DFT results

Calculations on the (112̄0) face of indium aluminum phosphide InAlP₂ (space group P3m1) (film thickness 14.0 Å) with HSE06@PBE yield an electron affinity χ of 3.8 eV.
Calculations on Li substituting for Zn (site 2 of 5) in Zn5S4Se (space group R3m) (20% Li) with r2SCAN+rVV10 (remark: doubtful: the moment doesn't fit the electron count, so bands are partly filled on this k-mesh) yield a net spin magnetic moment per cell of 0.687 μB and a maximum site-projected spin moment of 0.378 μB.